DFT results

Compound & Symmetry & System & Method & Remark & Result & observed \\
\hline
(001) Au3V surface & P4/nmm & 13.3 Å thin film & r²SCAN+SOC & doubtful: it includes the strain energy of another functional's geometry & surface energy γ 1.2 J/m^2 & - \\
Ga2RhSc3 & P4/mmm & neutral Ga monovacancy (VGa), 24 atoms per supercell & r²SCAN+SOC & - & near-Fermi-level density of states (DOS, window half-width ≈ 0.4 eV) 0.496 states/eV per atom & - \\
AlMo2Ti & F-43m & - & DFT-PBEsol & - & near-Fermi-level density of states (DOS, window half-width ≈ 0.2 eV) 1.068 states/eV per atom; average vF 2.481 10⁵ m/s; Hill shear modulus 46.84 GPa; Young's modulus E in the Hill approximation 130.2 GPa; second-order elastic constant C11 217.3 GPa; second-order elastic constant C12 184.9 GPa & - \\
C15 Cr2Hf & - & neutral Hf monovacancy (VHf), 24-atom supercell, Hf-rich conditions & DFT-HSE06 & doubtful: it includes the strain energy of another functional's geometry & formation energy E_f 6.2 eV & - \\
BaS3 & P21212 & La substituting for Ba (10-fold site), 1 in 8 & DFT-r2SCAN & - & largest atomic spin magnetic moment 0.076 μB & - \\
FrTe & Pbam & - & mTASK & - & calculated max. energy gap near EF 2.240 eV; calculated HOMO-LUMO gap 2.240 eV & - \\
Ba2YTaO6 & I4/m & Hf substituting for Y, 1 in 4 & r²SCAN+D3(BJ) & - & ΔE_sub 1.2 eV & - \\
MgB4 & Pnma & N atom occupying a B lattice site (NB) (4-fold site), 1-in-32 replacement & DFT-r2SCAN & - & cell parameter a 5.566 angstrom; length of lattice vector b 4.339 angstrom; unit cell dimension c 7.310 angstrom; volume change per atom -0.667 % & - \\
zinc-blende ZnO & - & Pb atom occupying a Zn lattice site (PbZn), doped with 3.7% lead & DFT-HSE06 & - & calculated max. energy gap near EF 1.581 eV; calculated HOMO-LUMO gap 1.581 eV & undoped ZnO (zinc blende, F-43m): band gap = 3.27 eV \\
(110) ZnAu2Hf surface & Fm-3m & 9.2 Å thin film & DFT-r2SCAN & - & average nearest-neighbor distance 2.775 angstrom; z_max − z_min of the slab's atomic positions 7.299 angstrom; shortest interatomic distance 2.747 angstrom & - \\
Ni4PdFe3 & Pmma & Ru atom occupying a Fe lattice site (RuFe) (site 3 of 3), 1-in-12 replacement & DFT-r2SCAN & - & ΔE_sub 0.6 eV & - \\
Ga5As3Te3 & Pmm2 & Ge atom occupying a Ga lattice site (GeGa) (next to 3 As and 1 Te), 1-in-15 replacement & DFT-HSE06 & doubtful: it includes the strain energy of another functional's geometry & ΔE_sub 1.8 eV & - \\
(100) Ru2HfSi2 surface & I4/mmm & 6.1 Å thin film & WC & - & near-Fermi-level density of states (DOS, window half-width ≈ 0.2 eV) 0.613 states/eV per atom & - \\
Sr4Al6O12S & I-43m & Sn substituting for Al, 1 in 12 & evGW0@r²SCAN & - & calculated max. energy gap near EF 3.170 eV; calculated HOMO-LUMO gap 1.945 eV & - \\
YLaSbO2 & I4mm & neutral B at an interstitial site (B_{i}), 25 atoms per supercell & DFT-r2SCAN & - & max. displacement of host atoms 0.831 angstrom & - \\
MgCd3S2Se2 & R3m & - & DFT-PBEsol & without LO-TO splitting & maximum zone-center phonon frequency (no LO-TO splitting) 312 1/cm & - \\
PdPt14Ru & P4/mmm & neutral antisite Pd on the Pt sublattice (PdPt) (site 5 of 5), 32 atoms per supercell & DFT-PBEsol & - & near-Fermi-level density of states (DOS, window half-width ≈ 0.4 eV) 1.468 states/eV per atom & - \\
(110) Al2MgGeO6 surface & C2/c & 12.5 Å thin film & DFT-PBEsol & - & ionisation energy 6.4 eV & - \\
SnInSr2 & P21/m & - & MACE-MPA-0 (machine-learned potential) & - & Hill shear modulus 16.61 GPa; Young's modulus E in the Hill approximation 41.36 GPa; νH 0.245; longitudinal wave speed cL in a polycrystal 3.223 km/s; speed of sound (shear waves, polycrystal) 1.872 km/s; Debye temperature (elastic) 187.6 K & - \\
Ir9HfSc2 & P4/mmm & neutral O at an interstitial site (O_{i}), relative to the pure elements, supercell of 24 atoms & MACE-MPA-0 (machine-learned potential) & - & formation energy E_f 0.3 eV & - \\
(100) AlIn2Zr surface & I4/mmm & 8.2 Å thin film & DFT-HSE06 & doubtful: it includes the strain energy of another functional's geometry & surface energy γ 1.4 J/m^2 & - \\
CuKH2 & C2/m & - & MACE-MPA-0 (machine-learned potential) & - & mean atomic volume 16 Å^3/atom & - \\
Al2Ga3In2P7 & R3m & Ge atom occupying an Al lattice site (GeAl) (site 1 of 2), doped with 16.7% germanium & TPSSh & doubtful & calculated max. energy gap near EF 0.615 eV; total magnetization of the cell 1 μB & - \\
BaCu2Ga5 & Immm & (010) surface, 17.7 Å film & DFT-r2SCAN & - & E_vac − EF 4.0 eV & - \\